According to r²SCAN+rVV10, IrGa<sub>15</sub>Bi<sub>8</sub>P<sub>8</sub> (No. 5) has a total magnetic moment per atom of 0.00 μB/atom.
At the r²SCAN+U level, FeAs3O9 (Cc) shows a total magnetic moment per atom of 0.00 μB/atom.
At the r²SCAN+rVV10 level, Ag<sub>3</sub>BiTe<sub>4</sub> (No. 121) shows a total magnetic moment per atom of 0.00 μB/atom.
According to DFT-HSE06, perovskite LaWN<sub>3</sub> has a total magnetic moment per atom of 0.00 μB/atom.
According to DFT-r2SCAN, In5Sn (Cmmm) has a total magnetic moment per atom of 0.00 μB/atom.
At the DFT-r2SCAN level, SmRuGe (P4/nmm) (remark: 4f moments left out) shows a total magnetic moment per atom of 0.00 μB/atom.
At the DFT-r2SCAN level, CrNbI6 (R3) shows a total magnetic moment per atom of 0.62 μB/atom.
At the r²SCAN+rVV10 level, Y<sub>2</sub>ScN<sub>3</sub> (No. 164) shows a total magnetic moment per atom of 0.00 μB/atom.
According to DFT-r2SCAN, ThB<sub>2</sub>O<sub>5</sub> (No. 15) has a total magnetic moment per atom of 0.00 μB/atom.
At the r²SCAN+rVV10 level, Na<sub>2</sub>InAlS<sub>4</sub> (No. 82) shows a total magnetic moment per atom of 0.00 μB/atom.
According to DFT-r2SCAN, DyPtIn (P-62m) (remark: 4f moments left out) has a total magnetic moment per atom of 0.00 μB/atom.
At the DFT-HSE06 level, DyZnPO (No. 166) (remark: 4f moments left out) shows a total magnetic moment per atom of 0.00 μB/atom.
At the DFT-r2SCAN level, La<sub>6</sub>Ir<sub>3</sub>Pt (No. 146) (remark: the magnetic order is undecided) shows a total magnetic moment per atom of 0.04 μB/atom.
According to DFT-r2SCAN, Zn12Ti23GeO60 (Cm) has a total magnetic moment per atom of 0.00 μB/atom.
According to vdW-DF-cx, Bi<sub>3</sub>SeCl<sub>7</sub> (No. 156) has a total magnetic moment per atom of 0.00 μB/atom.
According to DFT-HSE06, Zn<sub>2</sub>AlO<sub>2</sub>N (No. 44) has a total magnetic moment per atom of 0.00 μB/atom.
According to DFT-r2SCAN, MnGa<sub>7</sub>Si<sub>8</sub>O<sub>28</sub> (No. 1) (remark: the magnetic order is undecided) has a total magnetic moment per atom of 0.09 μB/atom.
According to DFT-r2SCAN, Tm<sub>2</sub>ZnS<sub>4</sub> (No. 62) (remark: 4f moments left out) has a total magnetic moment per atom of 0.00 μB/atom.
According to optB86b-vdW, La4Rh2Br3 (P-3m1) has a total magnetic moment per atom of 0.00 μB/atom.
According to DFT-r2SCAN, ZnAlAsSe (No. 25) has a total magnetic moment per atom of 0.00 μB/atom.
According to DFT-HSE06, Na<sub>4</sub>TiO<sub>4</sub> (No. 2) has a total magnetic moment per atom of 0.00 μB/atom.
According to DFT-r2SCAN, Cr<sub>4</sub>Ni<sub>15</sub>Ga (No. 87) has a total magnetic moment per atom of 0.06 μB/atom.
At the DFT-r2SCAN level, HfZrIr (Pnma) shows a total magnetic moment per atom of 0.00 μB/atom.
According to r²SCAN+rVV10, Th<sub>5</sub>Bi<sub>3</sub> (No. 193) (remark: the magnetic order is undecided) has a total magnetic moment per atom of 0.16 μB/atom.